[HSE06 on r2SCAN geometries] non-crystalline In–Ga–Zn oxide with [In]:[Ga]:[Zn] = 3:2:1, O atom (bonded to 3 In and 1 Ga; 2.46 Å from the defect) at an O vacancy with one H 2.8 Å away (charge -1; as H on metal; the missing O was bonded to 4 In; the metals nearest to the vacant site are In at 1.7 Å, In at 2.0 Å, In at 2.2 Å, In at 2.4 Å and Ga at 3.4 Å) (remark: such values missed their lab check; a learned potential made the glass; it may ionize in a larger cell; metals trap two of the electrons, and in HSE06 such forms are almost never as stable as charge +1; the sign means little, as η is near 1): ¹⁷O quadrupolar coupling constant C_Q = -2.37 MHz
[LAK on r2SCAN geometries] amorphous In-Zn-O with In:Zn = 2:1, O atom (bonded to 3 In and 1 Zn; 3.99 Å from the defect) at interstitial H (charge -1; as a hydroxyl; nearest metals Zn at 2.4 Å, In at 2.8 Å, In at 2.9 Å, In at 3.0 Å and In at 3.1 Å) (remark: such values missed their lab check; a learned potential made the glass; metals trap two of the electrons, and in HSE06 such forms are almost never as stable as charge +1): ¹⁷O quadrupolar coupling constant C_Q = 2.09 MHz
[r2SCAN] non-crystalline In–Ga–Zn oxide with [In]:[Ga]:[Zn] = 5:1:6, O atom (bonded to 1 In and 3 Zn at 2.00 to 2.11 Å), sample 5, generated by quenching, no defect introduced (remark: such values missed their lab check; a learned potential made the glass): ¹⁷O quadrupolar coupling constant C_Q = 1.09 MHz, EFG tensor asymmetry = 0.87
[r2SCAN] amorphous Ga-Zn-O with Ga:Zn = 1:2, O atom (bonded to 4 Zn; 3.39 Å from the defect) at an O vacancy holding one H (charge -1; as H on metal; the missing O was bonded to 4 Zn; nearest metals Zn at 1.7 Å, Zn at 2.0 Å, Zn at 2.3 Å, Zn at 2.7 Å and Zn at 3.3 Å) (remark: such values missed their lab check; a learned potential made the glass; it may ionize in a larger cell; metals trap two of the electrons, and in HSE06 such forms are almost never as stable as charge +1; includes a lasting rearrangement of the glass): ¹⁷O quadrupolar coupling constant C_Q = -2.52 MHz, EFG tensor asymmetry = 0.55
[r2SCAN] amorphous In-Ga-O with In:Ga = 1:1, O atom (neighbours Ga at 1.81 Å (which has 4 O), Ga at 1.92 Å (5 O), In at 2.22 Å (5 O); 3.31 Å from the defect) at an O vacancy holding one H (charge -1; as H on metal; the missing O was bonded to 3 In and 1 Ga; nearest metals Ga at 1.5 Å, In at 2.4 Å, In at 2.4 Å, In at 2.5 Å and Ga at 3.6 Å) (remark: such values missed their lab check; a learned potential made the glass; it may ionize in a larger cell; metals trap two of the electrons, and in HSE06 such forms are almost never as stable as charge +1; the sign means little, as η is near 1): ¹⁷O quadrupolar coupling constant C_Q = -5.37 MHz, EFG tensor asymmetry = 0.99
[r2SCAN] amorphous In-Ga-Zn oxide (In:Ga:Zn = 1:3:6), O atom (bonded to 1 Ga and 2 Zn at 1.84 to 1.94 Å), defect-free, quenched sample 6 (remark: such values missed their lab check; a learned potential made the glass): ¹⁷O quadrupolar coupling constant C_Q = 4.95 MHz, EFG tensor asymmetry = 0.42
[r2SCAN] amorphous In-Ga-O with In:Ga = 1:5, O atom (bonded to 3 Ga at 1.88 to 2.07 Å), sample 3, generated by quenching, no defect introduced (remark: such values missed their lab check; a learned potential made the glass): ¹⁷O quadrupolar coupling constant C_Q = 5.37 MHz, EFG tensor asymmetry = 0.06
[LAK on r2SCAN geometries] Ga2O3 in the amorphous state, O atom (bonded to 3 Ga; 2.32 Å from the defect) at an O vacancy with one H 2.4 Å away (charge -1; as H on metal; the missing O was bonded to 4 Ga; the metals nearest to the vacant site are Ga at 1.2 Å, Ga at 1.5 Å, Ga at 3.2 Å, Ga at 3.4 Å and Ga at 3.4 Å) (remark: such values missed their lab check; a learned potential made the glass; metals trap two of the electrons): ¹⁷O quadrupolar coupling constant C_Q = 2.19 MHz
[r2SCAN] amorphous In-Zn-O with In:Zn = 1:1, O atom (bonded to 2 In and 1 Zn at 1.92 to 2.25 Å), sample 7, generated by quenching, no defect introduced (remark: such values missed their lab check; a learned potential made the glass; the sign means little, as η is near 1): ¹⁷O quadrupolar coupling constant C_Q = -4.37 MHz, EFG tensor asymmetry = 0.96
[HSE06 on r2SCAN geometries] amorphous In-Zn-O with In:Zn = 1:2, O atom (bonded to 1 In and 3 Zn; 2.85 Å from the defect) at an O vacancy holding one H (charge +1; as H on metal; the missing O was bonded to 1 In and 3 Zn; nearest metals Zn at 1.7 Å, Zn at 2.0 Å, Zn at 2.3 Å, In at 2.8 Å and In at 3.1 Å) (remark: such values missed their lab check; a learned potential made the glass; includes a lasting rearrangement of the glass): ¹⁷O quadrupolar coupling constant C_Q = -1.98 MHz
[r2SCAN] amorphous In-Ga-O with In:Ga = 2:1, O atom (bonded to 1 In and 2 Ga; to 2 In and 2 Ga without the defect; 2.63 Å from the defect) at interstitial H (charge -1; as a hydroxyl; nearest metals In at 2.6 Å, In at 2.8 Å, In at 2.8 Å, In at 2.8 Å and Ga at 2.8 Å) (remark: such values missed their lab check; a learned potential made the glass; metals trap two of the electrons, and in HSE06 such forms are almost never as stable as charge +1; includes a lasting rearrangement of the glass): ¹⁷O quadrupolar coupling constant C_Q = 5.14 MHz, EFG tensor asymmetry = 0.25
[HSE06 on r2SCAN geometries] amorphous Ga-Zn-O with Ga:Zn = 1:1, O atom (bonded to 2 Ga and 1 Zn; 2.68 Å from the defect) at an O vacancy (charge 0; the missing O was bonded to 2 Ga and 1 Zn; nearest metals Ga at 1.2 Å, Ga at 1.6 Å, Zn at 2.1 Å, Zn at 2.8 Å and Ga at 3.2 Å) (remark: such values missed their lab check; a learned potential made the glass): ¹⁷O quadrupolar coupling constant C_Q = 5.01 MHz
[HSE06 on r2SCAN geometries] amorphous In-Ga-Zn oxide (In:Ga:Zn = 2:1:3), O atom (bonded to 3 In and 1 Zn; 3.56 Å from the defect) at an O vacancy (charge 0; the missing O was bonded to 3 In and 1 Zn; nearest metals In at 1.9 Å, Zn at 2.3 Å, In at 2.4 Å, In at 2.5 Å and Zn at 2.8 Å) (remark: such values missed their lab check; a learned potential made the glass; it may ionize in a larger cell): ¹⁷O quadrupolar coupling constant C_Q = 2.65 MHz
[LAK on r2SCAN geometries] amorphous Ga-Zn-O with Ga:Zn = 1:5, O atom (bonded to 4 Zn; 3.08 Å from the defect) at an O vacancy with one H 2.6 Å away (charge -1; as H on metal; the missing O was bonded to 1 Ga and 2 Zn; the metals nearest to the vacant site are Zn at 1.4 Å, Zn at 1.5 Å, Zn at 1.8 Å, Ga at 2.5 Å and Zn at 2.9 Å) (remark: such values missed their lab check; a learned potential made the glass; it may ionize in a larger cell; metals trap two of the electrons, and in HSE06 such forms are almost never as stable as charge +1): ¹⁷O quadrupolar coupling constant C_Q = -1.79 MHz
[LAK on r2SCAN geometries] amorphous In-Ga-O with In:Ga = 1:2, O atom (bonded to 1 In and 2 Ga; 2.91 Å from the defect) at an O vacancy (charge 0; the missing O was bonded to 3 Ga; nearest metals Ga at 1.6 Å, Ga at 1.7 Å, Ga at 2.3 Å, Ga at 2.9 Å and Ga at 3.1 Å) (remark: such values missed their lab check; a learned potential made the glass): ¹⁷O quadrupolar coupling constant C_Q = 5.51 MHz
[HSE06 on r2SCAN geometries] non-crystalline In–Ga–Zn oxide with [In]:[Ga]:[Zn] = 2:3:1, O atom (bonded to 1 Ga and 2 Zn at 1.83 to 1.93 Å), sample 4, generated by quenching, no defect introduced (remark: such values missed their lab check; a learned potential made the glass): ¹⁷O quadrupolar coupling constant C_Q = 5.51 MHz
[HSE06 on r2SCAN geometries] non-crystalline In–Ga–Zn oxide with [In]:[Ga]:[Zn] = 2:1:2, O atom (neighbours Zn at 1.95 Å (which has 4 O), Zn at 2.00 Å (4 O), Zn at 2.05 Å (5 O), In at 2.34 Å (5 O); 2.66 Å from the defect) at an O vacancy holding one H (charge -1; as H on metal; the missing O was bonded to 1 In, 1 Ga and 1 Zn; nearest metals Ga at 1.8 Å, Zn at 1.9 Å, Zn at 2.5 Å, In at 2.7 Å and Ga at 3.6 Å) (remark: such values missed their lab check; a learned potential made the glass; it may ionize in a larger cell; metals trap two of the electrons, and in HSE06 such forms are almost never as stable as charge +1): ¹⁷O quadrupolar coupling constant C_Q = -3.10 MHz, EFG tensor asymmetry = 0.58
[r2SCAN] amorphous In-Ga oxide (In:Ga = 3:1), O atom (bonded to 3 In and 1 Ga at 2.07 to 2.21 Å), defect-free, quenched sample 7 (remark: such values missed their lab check; a learned potential made the glass): ¹⁷O quadrupolar coupling constant C_Q = 2.23 MHz, EFG tensor asymmetry = 0.21
[LAK on r2SCAN geometries] amorphous Ga-Zn oxide (Ga:Zn = 5:1), O atom (bonded to 2 Ga and 1 Zn; 2.77 Å from the defect) at interstitial H (charge -1; as H on metal; nearest metals Zn at 1.7 Å, Ga at 1.7 Å, Zn at 2.5 Å, Ga at 2.9 Å and Ga at 3.1 Å) (remark: such values missed their lab check; a learned potential made the glass; usually not the lowest form at this charge): ¹⁷O quadrupolar coupling constant C_Q = 4.88 MHz
[HSE06 on r2SCAN geometries] non-crystalline In–Ga–Zn oxide with [In]:[Ga]:[Zn] = 1:3:2, O atom (bonded to 1 In, 1 Ga and 1 Zn; 3.41 Å from the defect) at an O vacancy holding two H (charge +2; as one H on metal and a hydroxyl; the missing O was bonded to 2 Ga and 2 Zn; nearest metals Zn at 1.5 Å, Ga at 1.9 Å, Zn at 2.2 Å, Ga at 2.3 Å and Ga at 3.3 Å) (remark: such values missed their lab check; a learned potential made the glass): ¹⁷O quadrupolar coupling constant C_Q = 6.89 MHz
[HSE06 on r2SCAN geometries] non-crystalline In–Ga–Zn oxide with [In]:[Ga]:[Zn] = 1:4:1, O atom (bonded to 1 Ga and 3 Zn at 1.85 to 2.05 Å), sample 4, generated by quenching, no defect introduced (remark: such values missed their lab check; a learned potential made the glass; the sign means little, as η is near 1): ¹⁷O quadrupolar coupling constant C_Q = -2.79 MHz
[r2SCAN] low-density amorphous InGaZnO4 (4.75 g/cm³), O atom (bonded to 1 In, 1 Ga and 1 Zn; 3.38 Å from the defect) at interstitial H (charge -1; as a hydroxyl; nearest metals In at 2.5 Å, Zn at 2.7 Å, Zn at 2.7 Å, In at 3.6 Å and Ga at 3.6 Å) (remark: such values missed their lab check; a learned potential made the glass; metals trap two of the electrons, and in HSE06 such forms are almost never as stable as charge +1): ¹⁷O quadrupolar coupling constant C_Q = 5.87 MHz, EFG tensor asymmetry = 0.37
[r2SCAN] non-crystalline In–Ga–Zn oxide with [In]:[Ga]:[Zn] = 3:1:1, O atom (bonded to 3 In; to 4 In without the defect; 1.58 Å from the defect) at interstitial H (charge -1; as a hydroxyl; nearest metals In at 2.3 Å, Zn at 2.3 Å, Zn at 2.6 Å, In at 2.7 Å and In at 2.8 Å) (remark: such values missed their lab check; a learned potential made the glass; it may ionize in a larger cell; metals trap two of the electrons, and in HSE06 such forms are almost never as stable as charge +1): ¹⁷O quadrupolar coupling constant C_Q = 2.87 MHz, EFG tensor asymmetry = 0.60
[r2SCAN] non-crystalline In–Ga–Zn oxide with [In]:[Ga]:[Zn] = 1:1:2, O atom (bonded to 3 In and 1 Zn at 1.95 to 2.23 Å), sample 8, generated by quenching, no defect introduced (remark: such values missed their lab check; a learned potential made the glass): ¹⁷O quadrupolar coupling constant C_Q = -1.76 MHz, EFG tensor asymmetry = 0.45
[LAK on r2SCAN geometries] non-crystalline In–Ga–Zn oxide with [In]:[Ga]:[Zn] = 1:2:1, O atom (bonded to 3 In; 2.99 Å from the defect) at interstitial H (charge +1; as a hydroxyl; nearest metals Ga at 2.4 Å, Ga at 2.5 Å, Zn at 2.9 Å, In at 3.1 Å and Ga at 3.2 Å) (remark: such values missed their lab check; a learned potential made the glass; the sign means little, as η is near 1): ¹⁷O quadrupolar coupling constant C_Q = -4.05 MHz
[LAK on r2SCAN geometries] non-crystalline In–Ga–Zn oxide with [In]:[Ga]:[Zn] = 4:1:1, O atom (neighbours In at 2.07 Å (which has 5 O), In at 2.14 Å (4 O), In at 2.20 Å (6 O); 2.36 Å from the defect) at an O vacancy (charge +2; the missing O was bonded to 4 In; nearest metals In at 2.2 Å, In at 2.5 Å, In at 2.5 Å, In at 2.6 Å and In at 3.1 Å) (remark: such values missed their lab check; a learned potential made the glass): ¹⁷O quadrupolar coupling constant C_Q = 3.30 MHz, EFG tensor asymmetry = 0.51
[LAK on r2SCAN geometries] non-crystalline In–Ga–Zn oxide with [In]:[Ga]:[Zn] = 10:1:1, O atom (bonded to 4 In; 3.53 Å from the defect) at interstitial H (charge +1; as a hydroxyl; nearest metals In at 2.8 Å, Zn at 2.8 Å, In at 2.9 Å, Ga at 3.4 Å and In at 3.7 Å) (remark: such values missed their lab check; a learned potential made the glass; includes a lasting rearrangement of the glass): ¹⁷O quadrupolar coupling constant C_Q = 2.33 MHz
[r2SCAN] amorphous Ga-Zn-O with Ga:Zn = 2:1, O atom (bonded to 2 Ga and 1 Zn at 1.84 to 1.97 Å), sample 5, generated by quenching, no defect introduced (remark: such values missed their lab check; a learned potential made the glass): ¹⁷O quadrupolar coupling constant C_Q = 5.37 MHz, EFG tensor asymmetry = 0.20
[HSE06 on r2SCAN geometries] amorphous In-Zn-O with In:Zn = 1:5, O atom (bonded to 4 Zn at 1.95 to 2.09 Å), sample 4, generated by quenching, no defect introduced (remark: such values missed their lab check; a learned potential made the glass): ¹⁷O quadrupolar coupling constant C_Q = -3.61 MHz
[HSE06 on r2SCAN geometries] non-crystalline In–Ga–Zn oxide with [In]:[Ga]:[Zn] = 2:1:1, O atom (bonded to 3 In and 1 Ga; 2.48 Å from the defect) at an O vacancy with one H 3.4 Å away (charge -1; as H on metal; the missing O was bonded to 3 In and 1 Zn; the metals nearest to the vacant site are Ga at 1.6 Å, In at 1.7 Å, In at 2.4 Å, Zn at 3.0 Å and In at 3.6 Å) (remark: such values missed their lab check; a learned potential made the glass; metals trap two of the electrons, and in HSE06 such forms are almost never as stable as charge +1): ¹⁷O quadrupolar coupling constant C_Q = 3.63 MHz
[LAK on r2SCAN geometries] amorphous In-Zn-O with In:Zn = 5:1, O atom (bonded to 4 In; 3.26 Å from the defect) at an O vacancy (charge 0; the missing O was bonded to 3 In; nearest metals In at 2.3 Å, In at 2.3 Å, In at 2.4 Å, In at 2.8 Å and In at 3.2 Å) (remark: such values missed their lab check; a learned potential made the glass): ¹⁷O quadrupolar coupling constant C_Q = 1.83 MHz